{"compound": "monoclinic HfO2", "space_group": "P21/c", "system": "Si on Hf's site next to Si on Hf's site, charge -2", "method": "r2SCAN meta-GGA", "Bader effective charge of an individual O atom at a distance of 3.1 Å from the defect center [e]": -1.30, "Bader effective charge of an individual O atom at a distance of 3.2 Å from the defect center [e]": -1.30, "Bader effective charge of an individual O atom at a distance of 3.4 Å from the defect center [e]": -1.31, "Bader effective charge of an individual O atom at a distance of 3.5 Å from the defect center [e]": -1.47, "Bader effective charge of an individual O atom at a distance of 3.6 Å from the defect center [e]": -1.29, "Bader effective charge of an individual O atom at a distance of 3.7 Å from the defect center [e]": -1.46}
{"compound": "monoclinic Ga2O3", "system": "Hf replacing Ga paired with a vacancy on the Ga sublattice, charge -2, on the Ga site with 4 O at 1.84 to 1.87 Å, atom: O with 2 Ga at 1.95 to 1.96 Å and 1 Hf at 2.04 Å, 2.0 Å from the defect", "method": "r2SCAN meta-GGA", "ground-state Bader charge of O [e]": -1.30, "Bader charge difference Δq of O (defective minus pristine crystal) [e]": 0.00}
{"compound": "hydroxylated wz-ZnO(0001) (5.6 μ-OH nm⁻²)", "system": "surface O atom (bonded to 2 H and Zn; donating 3 H bonds to O; 0.5 Å above the adsorbate-free surface's top heavy atom) beside reacted H2O2 (split into HO2 (on Zn) and H (on O)), adsorbate coverage of 0.92 per nm²", "method": "r2SCAN on r2SCAN+rVV10 geometries", "remark": "the slab has an unscreened polarization field; other products may be lower", "ground-state Bader charge of O [e]": -1.32, "final-state Bader charge of O, including the core-hole charge [e]": -0.85}
{"compound": "baddeleyite (O2Zr)", "system": "F replacing O paired with Mg replacing Zr, charge -1, on the O site with 3 Zr at 2.05 to 2.16 Å, atom: O with 2 Zr at 1.98 to 2.10 Å and 1 Mg at 2.02 Å, 2.0 Å from the defect", "method": "r2SCAN meta-GGA", "ground-state Bader charge of O [e]": -1.32, "Bader charge difference Δq of O (defective minus pristine crystal) [e]": -0.02}
{"compound": "α-cristobalite SiO2(101) with 4.9 Q³ silanols/nm²", "system": "surface O atom (bonded to Si, and to Sb of the adsorbate; 0.4 Å below the adsorbate-free surface's top heavy atom) beside the adsorbed product of the step O-SbCl2* + Se(SiMe3)2 → O-SbCl(Se(SiMe3))* + SiMe3Cl (earlier: SbCl3 binds at O-H and loses Cl as HCl), adsorbate coverage of 0.61 per nm²", "method": "r2SCAN on r2SCAN+rVV10 geometries", "remark": "the product may have lower forms", "ground-state Bader charge of O [e]": -1.47}
{"compound": "alpha-Al2O3", "space_group": "R-3c", "system": "Ga replacing Al paired with Ga replacing Al, charge 0, atom: O with 2 Al at 1.85 Å and 2 Ga at 2.05 Å, 2.0 Å from the defect", "method": "r2SCAN meta-GGA", "ground-state Bader charge of O [e]": -1.54, "Bader charge difference Δq of O (defective minus pristine crystal) [e]": 0.14}